gaseous IrCp(CO)2 by PBE0-D3(BJ) -> shortest Ir-C distance (centre to ligand) 1.841 Å, longest Ir-C distance (centre to ligand) 2.286 Å, intrinsic atomic orbital charge on the central Ir 0.62 e, Bader charge on the central Ir 0.54 e